Calculated properties

Crystal, Symmetry, Case, Method, Remark, Result
intermediate in the aqueous cleavage of the Si-F bond of Si(OH)3-F by acid hydrolysis with H3O⁺, -, "1 further explicit water, etchant at 1 mol/L, associative path; at this point: adduct", ωB97M-V/SMD//B3LYP-D4, -, Wiberg index of the scissile Si–F bond to the leaving group 0.55; IAO charge on the central Si atom 1.97 e; leaving F atom charge (IAO) -0.62 e
monoclinic HfO2, P21/c, "Lu on Hf's site next to interstitial Cu, charge -1, spin 1/2, about C1 symmetry, nucleus: O with 4 Hf at 2.08 to 2.30 Å and 1 Cu at 2.22 Å, 2.22 Å from the atom with the most spin", DFT-HSE06, this charge is never the stable one, p-orbital spin population in the atom's PAW sphere 0.045 electrons
O vacancy with added H near the amorphous ZrO2/amorphous Al2O3 interface, -, "d_int = 0.6 Å (in a-ZrO2, from interface #1)", DFT-HSE06, one site in one model, "total spin magnetic moment (q = +1) 0.00 μB; shortest bond distance from the H atom, to a neighbouring Zr, charge state +1 1.983 Å; IAO charge on the hydrogen atom (q = +1) -0.27 e"
an extra Cs atom in porous organosilicate glass (SiCOH) with two methyl groups to three Si, -, "charge +1, mean over cells' lowest sites", DFT-r2SCAN, this method missed its lab check; the glass is a bond-switching model, shortest Cs–X distance (X = any atom) 3.11 Å
"Os/α-Al2O3(0001) (single adatom, clean surface)", -, -, transition-state theory on PBEsol with r2SCAN+rVV10's prefactor, the same calculation in r2SCAN+rVV10 missed its lab check on barriers, per-path rate constant for hopping in the lowest-barrier direction at 25 °C 7300 s⁻¹; per-path rate constant for hopping in the lowest-barrier direction at 100 °C 390000 s⁻¹; per-path rate constant for hopping in the lowest-barrier direction at 250 °C 3.6e+07 s⁻¹; per-path rate constant for hopping in the lowest-barrier direction at 400 °C 4.5e+08 s⁻¹
a-InGaZnO (In:Ga:Zn = 1:4:1), -, "In atom (neighbours O at 2.10, 2.14, 2.14 and 2.18 Å; H at 1.90 Å; nearest metal Ga at 3.20 Å; 1.9 Å from the defect) at interstitial H (charge -1; as H on metal; nearest metals In at 1.9 Å, In at 2.1 Å, Ga at 2.8 Å, In at 3.0 Å and Ga at 3.0 Å)", HSE06 on r2SCAN geometries, "such values missed their lab check, which had only other elements; a learned potential made the glass; usually not the lowest form at this charge", ¹¹⁵In NMR quadrupolar coupling parameter C_Q 230 MHz; quadrupolar asymmetry parameter η_Q 0.31
GeO2/Ge(001), -, O atom (bonded to 2 Ge at 1.76 Å with an angle of 136°; 3.5 Å from the defect's centre; 0.9 Å into the amorphous GeO2 from the interface) at a Ge dangling bond (backed by three Ge) (charge 0; spin moment 1 μB; 1.5 Å into the Ge from the interface) in a stack, HSE06 ΔSCF, atoms' shifts narrowly missed their lab check; one small model of the interface; the mean of any spin-split line, "E_B(O 1s, with defect) − E_B(O 1s, same atom without defect) -0.06 eV"
"aqueous conversion of [Cd(CH2N5)(OH)(H2O)4] (distorted octahedral, singlet, ligand bound by 1 ring N) to [Cd(CH2N5)(OH)(H2O)3] (trigonal bipyramidal, singlet, ligand bound by 1 ring N)", -, "balanced by liquid water; ligand, in any protonation state: 5-aminotetrazolate", ωB97M-V/SMD//B3LYP-D4 with no outer waters, not checked against measurements, standard Gibbs free energy change at 25 °C -0.9 kJ mol⁻¹
gaseous NF3, -, name: nitrogen trifluoride, binary-encounter-Bethe (BEB) theory on G0W0 levels//ωB97X-D3(BJ), this method missed its lab check, peak electron-impact total ionization cross section (TICS) 5.18 Å²
Ni(CH3CH(CH2)NC(CH3)NCH(CH3)CH3) adsorbed on Ni/Si-terminated NiSi(010) (axes b < a < c), -, -, r2SCAN+rVV10//rev-vdW-DF2, the same calculation in rev-vdW-DF2 missed its lab check, "formation energy taking Ni(s), CH4(g), NH3(g) and H2(g) as the reference states 4.51 eV"
interstitial H near the HfSiO4/Si(001) interface, -, "7.9 Å into the Si from interface 2, the lower (001) face of Si against HfSiO4, bonded to 2 Si at charge +1, bonded to 1 Si at charge -1, Fermi level at the VBM of Si, against H2 molecules", DFT-HSE06, one site in one model; not checked against measurements, E^f (q = +1) 0.88 eV; E^f (q = 0) 1.71 eV; E^f (q = -1) 2.44 eV
the gas-phase protolysis TaH3Cp2 + CH3OH → TaH3(CH3O)Cp + CpH, -, -, PBE0-D3(BJ)//ωB97X-D3(BJ), the same calculation in ωB97M-V missed its lab check on transition metals' reaction enthalpies, 298 K reaction enthalpy 83.2 kJ mol⁻¹
O interstitial near the amorphous SiO2/amorphous InGaZnO4 interface, -, "site in a-InGaZnO4 at 3.7 Å from interface no. 1, bound to 1 O in the +2 state and to 2 Ga plus 1 In in the -2 state, Fermi energy at the a-InGaZnO4 valence band edge, vs. O2 molecules", DFT-HSE06, one site in one model; includes a wider rearrangement of the stack; not converged with the cell's size; its depth differs with its charge; not checked against measurements, E^f (q = +2) -2.07 eV; E^f (q = -2) 5.21 eV
"association of [MoO3(OH)]⁻ with C4H6O5 in aqueous solution, yielding [MoO2(C4H4O5)(OH)(H2O)]⁻", -, "ligand, in any protonation state: L-malate", PBE0-D3(BJ)/SMD//B3LYP-D4 with no outer waters, "not checked against measurements, and ωB97M-V/SMD's mean absolute error on binding constants is 9.3 log units", log10(K_eq) at T = 25 °C 1.9
"first transition state in the aqueous oxidation of the Si-H bond of SiH-H on an edge of a ten-atom cage cut from silicon and capped with H, as on a (100) face (a cluster model of silicon) by H2O2 with NH3", -, "3 further explicit waters, etchant at 1 mol/L, its parts already together, multistep oxidation; at this point: Si-O forms", B3LYP-D4/C-PCM, -, length of the Si–H bond to the leaving group 1.482 Å; absolute value of the imaginary frequency 67 cm⁻¹; length of the partially formed Si-O bond 2.478 Å; angle between the forming bond and the leaving-group bond 70 degrees
a-InGaZnO (In:Ga:Zn = 2:3:1), -, "O atom (neighbours Ga at 1.86 Å (which has 4 O), In at 2.08 Å (5 O), In at 2.09 Å (6 O)), quenched, defect-free, sample ID 5, 1 eV broadening applied, energy calibrant: measured ZnO peak", LAK with a full core hole on r2SCAN geometries, not checked against measurements; a learned potential made the glass, "O K-edge XANES peak height (absolute cross section, peak 1 of 3) 0.82 Mb; cross section at the 2nd of 3 maxima in the O K-edge NEXAFS 0.85 Mb; O K-edge XAS peak height (absolute cross section, 3rd of 3 peaks) 0.42 Mb"
a-InGaZnO4 obtained at a quenching rate of 270 K ps⁻¹, -, "O atom (neighbours Ga at 1.83 Å (which has 5 O), Ga at 1.89 Å (5 O), In at 2.13 Å (5 O)), defect-free melt-quenched model 5, after rearrangement to a lower-energy configuration, 1 eV broadening, energies calibrated against the measured peak of ZnO", r2SCAN with half a core hole, such values missed their lab check; a learned potential made the glass, leading-edge position of the O K-edge XAS at σ_abs = 0.25 Mb 532.38 eV; centre of gravity of the oxygen K-edge X-ray absorption spectrum over 528–548 eV 539.53 eV; photon energy of the 1st of 2 absorption maxima at the oxygen K edge 535.0 eV; O K-edge photoabsorption peak location (no. 2 of 2) 539.8 eV
monoclinic ZrO2, -, "Ca-H pair (Ca_Zr–H_i), charge 0, spin 1/2, about C1 symmetry, nucleus: H with 1 O at 0.98 Å, 1 Ca at 2.21 Å and 1 Zr at 2.45 Å, part of the defect, 3.01 Å from the atom with the most spin", r2SCAN on HSE06 geometries, this charge is never the stable one, isotropic hyperfine constant a of the ¹H nucleus -0.69 MHz; ¹H anisotropic hyperfine constant b (A∥ = a + 2b) 1.94 MHz; net unpaired spin inside the atomic Voronoi polyhedron 0.000 electrons
reaction MoCp2Cl2(g) + 5/4 HCOOH(g) → Mo(s) + 7/4 CpH(g) + 5/2 CO(g) + 2 HCl(g), -, -, rev-vdW-DF2, "this method missed its lab check, putting depositions too far uphill", reaction energy (electronic) 4.12 eV; reaction free energy at 200 °C with each gas at 1 bar 0.66 eV; reaction free energy at 300 °C with each gas at 1 bar 0.03 eV; reaction free energy at 400 °C with each gas at 1 bar -0.59 eV
reaction RhCl(CO)2* → RhCl(CO)* + CO* on Al/Rh-terminated RhAl(110) precovered with 5.9 CH3 per nm², -, supercell area of 1.01 nm², optB88-vdW//rev-vdW-DF2, the same calculation in rev-vdW-DF2 missed its lab check on clean surfaces' barriers; it may split as it lands, "E_TS − E_IS, with the adsorbed reactant as initial state 0.37 eV"
the gas-phase ligand exchange WH2(O)Cl2 + SiH4 → WH3(O)Cl + SiH3Cl, -, -, PW6B95-D3(BJ)//ωB97X-D3(BJ) (ωB97X-V for some structures), not checked against measurements, enthalpy of the singlet transition state relative to the separated reactants at 298 K 69.1 kJ mol⁻¹
exchange reaction SiCl(CH3)3(g) + GeH4(g) → SiH(CH3)3(g) + GeH3Cl(g), -, -, ωB97X-D3(BJ), -, distance between the Si and Cl atoms of the reacting bond in the first reactant 2.08 Å; Mayer bond order (MBO) of the reactive Si–Cl bond in the first reactant 1.09; Si Hirshfeld charge (first reactant) 0.39 e; length of the reacting Ge–H bond in the second reactant 1.53 Å; Mayer bond index for the Ge-H bond that reacts in the second reactant 0.96; germanium partial charge in reactant 2 (Hirshfeld scheme) 0.24 e
amorphous In-Zn-O with In:Zn = 1:3, -, "O atom (bonded to 1 In and 3 Zn; to 1 In and 2 Zn without the defect; 2.68 Å from the defect) at an O vacancy with one H 2.5 Å away (charge -1; as H on metal; the missing O was bonded to 1 In and 3 Zn; the metals nearest to the vacant site are Zn at 1.5 Å, Zn at 1.7 Å, In at 2.1 Å, Zn at 2.1 Å and Zn at 3.1 Å)", LAK on r2SCAN geometries, "such values missed their lab check; a learned potential made the glass; it may ionize in a larger cell; metals trap two of the electrons, and in HSE06 such forms are almost never as stable as charge +1; the sign means little, as η is near 1", C_Q(¹⁷O) 3.11 MHz
the gas-phase ligand exchange SiF4 + SiCl(CH3)3 → SiClF3 + SiF(CH3)3, -, -, r2SCAN-D4//ωB97X-D3(BJ), not checked against measurements, enthalpy of the singlet transition state relative to the separated reactants at 298 K 147.9 kJ mol⁻¹
Si–O bond cleavage by aqueous H2PO4⁻ at Si(OH)2-O in the Si(OH)2O(SiH2O) ring (a cluster model of strained SiO2), -, "associative attack at 1 molar etchant, with 3 more water molecules included explicitly", ωB97M-V/SMD//B3LYP-D4, this method missed its lab check; the change with temperature is unreliable, "effective activation Gibbs energy at 80 °C (maximum rise above the lowest preceding minimum, reactants included) 15.4 kJ mol⁻¹; log10 of the Eyring rate constant per bond (s⁻¹) at 80 °C and 1 M etchant 10.6; effective activation Gibbs energy at 160 °C (maximum rise above the lowest preceding minimum, reactants included) 30.6 kJ mol⁻¹; log10 of the Eyring rate constant per bond (s⁻¹) at 160 °C and 1 M etchant 9.3"
"MgO/ZnO superlattice (rock salt, (110) orientation)", -, "3 and 1 cation planes in turn, stress-free, space group Pmmm, pseudocubic axes a ≤ b, single domain at 0 K and fixed strain", r2SCAN+rVV10 with PBEsol's Born charges and ε∞, "not checked against measurements; r2SCAN+rVV10 misses the rise in permittivity seen in real (Be,Mg)O films", "relative permittivity perpendicular to the layers, evaluated between ±1 MV/cm 11.3; change in cross-plane polarization from 0 to 1 MV/cm 0.92 μC/cm2; stored energy density ∫E dP from 0 to 1 MV/cm normal to the layers 0.45 J/cm³"
a-WO3, -, "reaction W-O + HCl → W-Cl + H-O of one molecule with one W-O bond, for one 1.69 Å W–O bond taken as typical, the attacked W having 5 O neighbours and the leaving O having 1 W neighbours", r2SCAN+rVV10, "not checked against measurements; a learned potential made the glass; its cells are open ones, with large voids; the search is unsure in glasses with a metal", pre-reactive complex energy relative to the separated reactants (free molecule and empty glass) 0.03 eV
zircon (ZrSiO4), -, "La-H pair (La_Zr–H_i), charge 0, C1 symmetry, local vibrational mode: the highest of 4, mainly a stretch of O-H", RPBE at r2SCAN's lattice, "rough, as the stretch pulls hard on its neighbours", "harmonic vibrational frequency (96-site supercell, single k-point) 2956 cm⁻¹"
"CO adsorbed on GaN(10-10), with one F on each top Ga and one H on each top N", -, "non-dissociative adsorption, θ = 1.01 nm⁻²", RPBE-D3//r2SCAN+rVV10, not checked against measurements, adsorption energy (negative if bound) -0.26 eV
clean InAs (110) facet, -, "reaction In(CH3)3(g) → In(CH3)2* + CH3* (dissociative adsorption; In(CH3)2 goes to the As atom and CH3 to the In atom) at two bonded surface atoms (bare In and bare As), 1.57 nm² supercell", RPBE//r2SCAN+rVV10, not checked against measurements, adsorption energy before reaction (negative if bound) 0.01 eV; E(product) − E(separated reactants) -0.17 eV
gas-phase ion-pair formation e⁻ + Mg(EtCp)(NH2) → Mg(EtCp)⁺ + NH2⁻ + e⁻, -, -, r2SCAN-D4//ωB97X-D3(BJ), not checked against measurements, thermochemical threshold at 0 K 9.26 eV
•N=Si2 center near the Si3N4 interface with polar GaN surfaces, -, "4.6 Å deep in a-Si3N4 on N-face GaN (000-1), interface 2", TASK, one site in one model; the glass itself may hold the carrier; the same calculation in HSE06 missed its lab check, thermodynamic charge-state transition energy (0/-1) from the valence band top of GaN 0.82 eV